{"formula": "ScLuNa2O4", "sg": "P2/m, No. 10", "xc": "HSE06 hybrid DFT", "high-frequency dielectric constant": 3.30, "minimum optical phonon frequency at q = 0 [cm⁻¹]": 123, "highest zone-centre vibrational frequency including the LO shift [cm⁻¹]": 623}
{"formula": "η-AlF3", "xc": "r2SCAN meta-GGA", "high-frequency dielectric constant": 1.69}
{"formula": "ZrO2", "sg": "P42/nmc, No. 137", "measured": "electronic permittivity = 4.9 (tetragonal, orientation average)", "xc": "r2SCAN meta-GGA", "high-frequency dielectric constant": 5.07, "lowest optic-mode frequency ω_opt,min [cm⁻¹]": 103, "highest zone-centre vibrational frequency including the LO shift [cm⁻¹]": 746, "maximum principal refractive index n_max": 2.30, "max. principal BEC of Zr [e]": 5.72}
{"formula": "SnPtZr", "sg": "F-43m, No. 216", "xc": "r2SCAN meta-GGA", "high-frequency dielectric constant": 15.48}
{"formula": "AgBi(IO3)4", "sg": "Cc", "xc": "r2SCAN meta-GGA", "high-frequency dielectric constant": 4.56}
{"formula": "VTl2O2F3", "sg": "Cm, No. 8", "xc": "r2SCAN meta-GGA", "high-frequency dielectric constant": 3.32, "minimum optical phonon frequency at q = 0 [cm⁻¹]": 31, "highest zone-centre vibrational frequency including the LO shift [cm⁻¹]": 931}
{"formula": "Ag2BaS2", "sg": "P-3m1, No. 164", "xc": "r2SCAN meta-GGA", "high-frequency dielectric constant": 6.42, "minimum optical phonon frequency at q = 0 [cm⁻¹]": 52, "highest zone-centre vibrational frequency including the LO shift [cm⁻¹]": 255, "mean wavenumber of the polar vibrational modes [cm⁻¹]": 119}
{"formula": "CuNa2P", "sg": "Cmcm, No. 63", "xc": "r2SCAN meta-GGA", "high-frequency dielectric constant": 8.79, "minimum optical phonon frequency at q = 0 [cm⁻¹]": 108, "highest zone-centre vibrational frequency including the LO shift [cm⁻¹]": 396}
{"formula": "NbO2Cl", "sg": "Ama2, No. 40", "xc": "r2SCAN meta-GGA", "high-frequency dielectric constant": 4.93}
{"formula": "KNa2B3O6", "sg": "C2/c", "xc": "r2SCAN meta-GGA", "high-frequency dielectric constant": 2.36, "lowest optic-mode frequency ω_opt,min [cm⁻¹]": 72, "highest zone-centre vibrational frequency including the LO shift [cm⁻¹]": 1565, "dielectric factor 1/ε∞ − 1/ε0 in the Fröhlich coupling": 0.295}
{"formula": "Ga2MgTe4", "sg": "I-42m, No. 121", "xc": "r2SCAN meta-GGA", "high-frequency dielectric constant": 7.90, "minimum optical phonon frequency at q = 0 [cm⁻¹]": 59, "highest zone-centre vibrational frequency including the LO shift [cm⁻¹]": 266}
{"formula": "HfLuO3F", "sg": "P-1, No. 2", "xc": "r2SCAN meta-GGA", "high-frequency dielectric constant": 3.81, "minimum optical phonon frequency at q = 0 [cm⁻¹]": 101, "highest zone-centre vibrational frequency including the LO shift [cm⁻¹]": 763, "mean wavenumber of the polar vibrational modes [cm⁻¹]": 261}
{"formula": "CsNbB2O6", "sg": "Cm", "xc": "r2SCAN meta-GGA", "high-frequency dielectric constant": 3.22, "lowest optic-mode frequency ω_opt,min [cm⁻¹]": 55, "highest zone-centre vibrational frequency including the LO shift [cm⁻¹]": 1494, "summed width of the hyperbolic frequency windows [cm⁻¹]": 709, "lowest polar phonon frequency [cm⁻¹]": 55}
{"formula": "Li5NCl2", "sg": "P-6m2, No. 187", "xc": "r2SCAN meta-GGA", "high-frequency dielectric constant": 3.32, "lowest optic-mode frequency ω_opt,min [cm⁻¹]": 31, "highest zone-centre vibrational frequency including the LO shift [cm⁻¹]": 694}
{"formula": "LiMg2SbTe", "sg": "P3m1", "xc": "r2SCAN meta-GGA", "high-frequency dielectric constant": 8.23}
{"formula": "Zr3O4F4", "sg": "P-43m, No. 215", "xc": "r2SCAN meta-GGA", "high-frequency dielectric constant": 3.89, "minimum optical phonon frequency at q = 0 [cm⁻¹]": 131, "highest zone-centre vibrational frequency including the LO shift [cm⁻¹]": 722, "mean wavenumber of the polar vibrational modes [cm⁻¹]": 202}
{"formula": "LiF", "sg": "Cmc21, No. 36", "measured": "LiF (rocksalt, Fm-3m): electronic permittivity = 1.92 (long-wavelength electronic)", "xc": "r2SCAN meta-GGA", "high-frequency dielectric constant": 1.82, "minimum optical phonon frequency at q = 0 [cm⁻¹]": 94, "highest zone-centre vibrational frequency including the LO shift [cm⁻¹]": 708}
{"formula": "Li2O2", "sg": "P-1, No. 2", "xc": "r2SCAN meta-GGA", "high-frequency dielectric constant": 2.73, "lowest optic-mode frequency ω_opt,min [cm⁻¹]": 82, "highest zone-centre vibrational frequency including the LO shift [cm⁻¹]": 875, "dielectric factor 1/ε∞ − 1/ε0 in the Fröhlich coupling": 0.262}
{"formula": "SnCaP2Se6", "sg": "P21, No. 4", "xc": "r2SCAN meta-GGA", "high-frequency dielectric constant": 7.78, "minimum optical phonon frequency at q = 0 [cm⁻¹]": 36, "highest zone-centre vibrational frequency including the LO shift [cm⁻¹]": 478}
{"formula": "AcF3", "sg": "Pmmn, No. 59", "xc": "DFT (PBEsol)", "high-frequency dielectric constant": 3.05, "minimum optical phonon frequency at q = 0 [cm⁻¹]": 93, "highest zone-centre vibrational frequency including the LO shift [cm⁻¹]": 437, "negative-permittivity bandwidth in the 30–330 cm⁻¹ range [cm⁻¹]": 144, "lowest polar phonon frequency [cm⁻¹]": 124}
{"formula": "PdK2Te", "sg": "Cmcm, No. 63", "xc": "r2SCAN meta-GGA", "high-frequency dielectric constant": 6.18}
{"formula": "LiSiBO4", "sg": "I-4, No. 82", "xc": "HSE06 hybrid DFT", "high-frequency dielectric constant": 2.56, "minimum optical phonon frequency at q = 0 [cm⁻¹]": 272, "highest zone-centre vibrational frequency including the LO shift [cm⁻¹]": 1198}
{"formula": "KGeI3", "sg": "Pnma, No. 62", "xc": "r2SCAN meta-GGA", "high-frequency dielectric constant": 5.46}
{"formula": "BiGaO3", "sg": "Cm", "xc": "r2SCAN meta-GGA", "high-frequency dielectric constant": 5.07, "minimum optical phonon frequency at q = 0 [cm⁻¹]": 89, "mean wavenumber of the polar vibrational modes [cm⁻¹]": 112}
{"formula": "Cd2CaP2", "sg": "P-3m1, No. 164", "xc": "r2SCAN meta-GGA", "high-frequency dielectric constant": 9.89}
{"formula": "Li4(CN2)F2", "sg": "R-3m", "xc": "HSE06 hybrid DFT", "high-frequency dielectric constant": 2.22, "minimum optical phonon frequency at q = 0 [cm⁻¹]": 118, "highest zone-centre vibrational frequency including the LO shift [cm⁻¹]": 2259}
{"formula": "Lu4Na7Rb5F24", "sg": "P2, No. 3", "xc": "r2SCAN meta-GGA", "high-frequency dielectric constant": 2.02, "minimum optical phonon frequency at q = 0 [cm⁻¹]": 34, "highest zone-centre vibrational frequency including the LO shift [cm⁻¹]": 487}
{"formula": "ilmenite NaSbO3", "sg": "R-3", "xc": "r2SCAN meta-GGA", "high-frequency dielectric constant": 3.10, "lowest optic-mode frequency ω_opt,min [cm⁻¹]": 156, "highest zone-centre vibrational frequency including the LO shift [cm⁻¹]": 693, "vibrational frequency of sodium moving in phase with its own copies [cm⁻¹]": 204}
{"formula": "Mg6SbAsN2", "sg": "Fm-3m, No. 225", "xc": "r2SCAN meta-GGA", "high-frequency dielectric constant": 9.44, "minimum optical phonon frequency at q = 0 [cm⁻¹]": 46, "highest zone-centre vibrational frequency including the LO shift [cm⁻¹]": 577, "mean wavenumber of the polar vibrational modes [cm⁻¹]": 148}
{"formula": "Ti3Na2O7", "sg": "P21/m, No. 11", "xc": "r2SCAN meta-GGA", "high-frequency dielectric constant": 4.18, "lowest optic-mode frequency ω_opt,min [cm⁻¹]": 69, "highest zone-centre vibrational frequency including the LO shift [cm⁻¹]": 955, "vibrational frequency of sodium moving in phase with its own copies [cm⁻¹]": 172}
{"formula": "Al2NaKSe4", "sg": "C2, No. 5", "xc": "r2SCAN meta-GGA", "high-frequency dielectric constant": 4.12}
{"formula": "Zn2NaKP2", "sg": "Pmma, No. 51", "xc": "r2SCAN meta-GGA", "high-frequency dielectric constant": 7.30, "lowest optic-mode frequency ω_opt,min [cm⁻¹]": 60, "highest zone-centre vibrational frequency including the LO shift [cm⁻¹]": 384, "vibrational frequency of sodium moving in phase with its own copies [cm⁻¹]": 115}